We ran ωB97M-V//r²SCAN+rVV10 on the etch step (*Si)SiF3 + HCl(g) → *SiH + SiClF3(g) (HCl breaking the last Si-Si back bond; once the site has reacted with 2 HF) on Si(100)-(2×1):H with one H on each dimer atom (1.18 nm² cell) (remark: not checked against measurements; other bonds change too; the product probably lies well above its usual form) and found that its energy of reaction between the separated reactants and the separated products is -0.01 eV.
When the reaction O-H* + O-ZnEt* → (O)2Zn* + C2H6 (later ligand exchange; following O-H* + ZnEt2 → O-ZnEt* + C2H6; the grafted Zn is bonded to two O of the surface) on amorphous InGaZnO<sub>4</sub> with 6.9 OH groups per square nanometer (1.16 nm² cell) is calculated with HSE06-D3(BJ)//r²SCAN+rVV10 (remark: not checked against measurements; may be largely strain; one patch of a glass that a learned potential made), the reaction energy with products at infinite separation is 1.26 eV, the reaction energy ΔE before by-product desorption, products adsorbed is 0.90 eV and the E<sub>des</sub> of the gaseous product is 0.36 eV.
When *MoO<sub>2</sub>I → *MoOI + *O over Mo(110) is calculated with rev-vdW-DF2 (remark: this method puts whole depositions too far uphill; a bond is so stretched that an adsorbate may be little more than its pieces), the reaction energy at infinite separation of the adsorbed species is -0.40 eV.
When AlF<sub>2</sub>I(a) → AlF<sub>2</sub>(a) + I(a) on NiAl(110)-Al/Ni is calculated with RPBE//rev-vdW-DF2 (remark: this method puts whole depositions too far uphill; a bond is so stretched that an adsorbate may be little more than its pieces), the reaction energy at infinite separation of the adsorbed species is -0.12 eV.
We ran optB88-vdW//rev-vdW-DF2 on the reaction Sc(Me-amd)* → Sc* + Me-amd* on Al/Sc-terminated Al3Sc(111) (Me-amd: N,N'-dimethylacetamidinate) (remark: this method puts whole depositions too far uphill) and found that its reaction energy at infinite separation of the adsorbed species is 0.98 eV.
When the surface reaction CH<sub>3</sub>CO_ads → CH<sub>3</sub>_ads + CO_ads over Rh(111) is calculated with optB88-vdW//rev-vdW-DF2 (remark: not checked against measurements), the reaction energy at infinite separation of the adsorbed species is -0.30 eV.
When the reaction O-H* + HfCp(NMe2)3 → O-Hf(C5H5)(NMe2)2* + HNMe2 (HfCp(NMe2)3 = (cyclopentadienyl)tris(dimethylamido)hafnium) at a full inhibitor layer of CF3COOH (bound by CF3COOH + OH* → C2O2F3* + H2O; 4.2 per nm²) on amorphous HfO2 with 6.7 OH per nm² (1.19 nm² cell) is calculated with r²SCAN+rVV10 (remark: not checked against measurements; a surface atom is drawn up, over an unknown barrier; one patch of a glass that a learned potential made), the energy change of reaction from isolated reactants to adsorbed products is -0.45 eV and the E(separated products) − E(separated reactants) is 0.09 eV.
When the reaction Ru(Me-amd)* → Ru(CH3NC(CH2)NCH3)* + H* on Ru(10-11) (Me-amd: N,N'-dimethylacetamidinate) is calculated with RPBE//rev-vdW-DF2 (remark: this method puts whole depositions too far uphill), the reaction energy at infinite separation of the adsorbed species is -0.34 eV.
When SiO* → O* + Si* on Ni-terminated δ-Ni<sub>2</sub>Si(100) (b < a < c setting) is calculated with optB88-vdW//rev-vdW-DF2 (remark: not checked against measurements; the surface itself rearranges), the reaction energy at infinite separation of the adsorbed species is 0.22 eV.
We ran optB88-vdW//rev-vdW-DF2 on the reaction CH3CCHC* → CH2CCHC* + H* on Al/Ir-terminated IrAl(110) (remark: not checked against measurements) and found that its reaction energy at infinite separation of the adsorbed species is -0.12 eV.
We ran HSE06-D3(BJ)//r²SCAN+rVV10 on the reaction Mo(CO)6 → Mo(CO)5* + CO at a full inhibitor layer of butylphosphonic acid (bound by BuPO3H2 + OH* → PC4H10O3* + H2O; 3.4 per nm²) on amorphous SiO<sub>2</sub> surface bearing 4.1 OH groups per nm² (1.45 nm² cell) (remark: not checked against measurements; one patch of a glass that a learned potential made; the slab has a lower form) and found that its energy change of reaction from isolated reactants to adsorbed products is 1.74 eV and its E(separated products) − E(separated reactants) is 1.93 eV.
We ran r²SCAN+rVV10 on the etch step (*NH)(*O)SiF2 + HF(g) + HF(g) → (*O)SiF3···*NH2 + HF(g) (HF adding across the Si-N back bond, with a second HF as the proton's relay; once the site has reacted with 1 HF) on NH<sub>2</sub>/OH/NH-terminated a-Si<sub>2</sub>N<sub>2</sub>O (1.7, 3.4 and 3.4 groups/nm², respectively) (at the Si that starts bonded to F at 1.58, F at 1.60, O at 1.62 and N at 1.68 Å, 1.18 nm² cell) (remark: not checked against measurements; its edge-sharing tetrahedra may be unusually reactive; one patch of a glass that a learned potential made; one site of one small amorphous model; the surface is metastable, as it has a lower form) and found that its net energy change from isolated reactants to isolated products is -0.41 eV, its ΔE (separated reactants → adsorbed products) is -1.07 eV and its desorption energy of the gas-phase product is 0.66 eV.
We ran r²SCAN+rVV10 on the reaction H* + H* → H2(g) (recombinative desorption) at neighbouring atoms of two dimers in one row (Si-H and Si-H) on Si(001)-(2×1)-H surface, one Ga atom located just below the surface reaction site (2.36 nm² cell) (remark: not checked against measurements) and found that its reaction energy with products at infinite separation is 1.52 eV, its reaction energy ΔE before by-product desorption, products adsorbed is 1.46 eV and its E<sub>des</sub> of the gaseous product is 0.05 eV.
When the decomposition of surface-bound Ta(C<sub>2</sub>H<sub>4</sub>)F<sub>4</sub> to surface-bound TaF<sub>4</sub> and C<sub>2</sub>H<sub>4</sub> on aluminum-terminated Al<sub>3</sub>Ta(110) is calculated with rev-vdW-DF2 (remark: this method puts whole depositions too far uphill), the reaction energy at infinite separation of the adsorbed species is 0.40 eV.
When the reaction Hf(NEtMe)4 → Hf(NEtMe)3* + NEtMe* (with further changes of bonds; Hf(NEtMe)4 = tetrakis(ethylmethylamido)hafnium) on clean C54-TiSi<sub>2</sub>(001) surface (1.57 nm² cell) is calculated with optB88-vdW//r²SCAN+rVV10 (remark: not checked against measurements; its electronic state is in doubt; other bonds change too; the slab has a lower form), the energy change of reaction from isolated reactants to adsorbed products is -2.89 eV.
When the reaction SiF2* → SiF* + F* on Si-terminated TaSi2(10-12) is calculated with r²SCAN+rVV10//rev-vdW-DF2 (remark: not checked against measurements), the reaction energy at infinite separation of the adsorbed species is -0.13 eV.
We ran r²SCAN+rVV10//rev-vdW-DF2 on CHC(a) → C2(a) + H(a) on CoSi<sub>2</sub>(110)-Co/Si (remark: not checked against measurements) and found that its reaction energy at infinite separation of the adsorbed species is 0.31 eV.
We ran rev-vdW-DF2 on the reaction Ni(dmap)2* → Ni(CH3N(CH3)CH2C(CH3)O)(dmap)* + H* on Si-terminated NiSi2(111) (dmap: 1-dimethylamino-2-propoxide) (remark: this method puts whole depositions too far uphill) and found that its reaction energy at infinite separation of the adsorbed species is -1.56 eV.
We ran ωB97M-V//r²SCAN+rVV10 on the reaction N-H* + HfI4 → N-HfI3* + HI at a full inhibitor layer of acetylacetone (enol) (bound by Hacac + NH2* → C5H7O2* + NH3; 3.4 per nm²), less one molecule per cell, on a-Si<sub>3</sub>N<sub>4</sub> with 4.3 NH<sub>2</sub>/nm² and 4.3 NH/nm² (1.16 nm² cell) (remark: not checked against measurements; its edge-sharing tetrahedra may be unusually reactive; one patch of a glass that a learned potential made; the slab has a lower form) and found that its E(separated products) − E(separated reactants) is -0.24 eV.
When the reaction CH3C(CH2)CH3* → CH3C(CH2)CH2* + H* on N/Ti-terminated TiN(100) is calculated with r²SCAN+rVV10//rev-vdW-DF2 (remark: not checked against measurements), the reaction energy at infinite separation of the adsorbed species is 0.22 eV.
We ran HSE06-D3(BJ)//r²SCAN+rVV10 on the reaction H* + H* → H2(g) (recombinative desorption) at the two atoms of one dimer (Si-H and Sn-H) on otherwise unpassivated Si(001)-(2×1) (2.36 nm² cell) (remark: not checked against measurements; the surface rearranged as it relaxed) and found that its reaction energy with products at infinite separation is 1.25 eV, its reaction energy ΔE before by-product desorption, products adsorbed is 1.13 eV and its E<sub>des</sub> of the gaseous product is 0.12 eV.
We ran rev-vdW-DF2 on the formation of adsorbed 1,3-cyclohexadiene and H* from cyclo[CH<sub>2</sub>CH<sub>2</sub>CH<sub>2</sub>CHCHCH]* on Ir(211) (chd: 1,3-cyclohexadiene) (remark: not checked against measurements) and found that its reaction energy at infinite separation of the adsorbed species is -0.59 eV.
When the reaction [C4H3N]H* + HfCp(NMe2)3 → [C4H3N]Hf(C5H5)(NMe2)2* + HNMe2 (HfCp(NMe2)3 = (cyclopentadienyl)tris(dimethylamido)hafnium) at a full inhibitor layer of pyrrole (bound by pyrrole → C4H4N* + ½ H2; 4.7 per nm²), less one molecule per cell, on W (110), bare (1.48 nm² cell) is calculated with r²SCAN+rVV10 (remark: not checked against measurements), the energy change of reaction from isolated reactants to adsorbed products is -0.75 eV and the E(separated products) − E(separated reactants) is -0.39 eV.
When the reaction As-Se + H2O → As-OH + H-Se of one molecule with one As-Se bond in a-As<sub>2</sub>Se<sub>3</sub> (at one 2.4 Å bond picked for a low transition state and for a low product, with the attacked As bonded to 3 Se, and the leaving Se to 2 As at an angle of 86° to the bond) is calculated with r²SCAN+rVV10 (remark: this method missed its lab check on reaction energies; a learned potential made the glass; the molecule falls apart with next to no barrier), the reaction energy relative to the gas-phase molecule and the pristine glass (negative = exothermic) is 0.30 eV.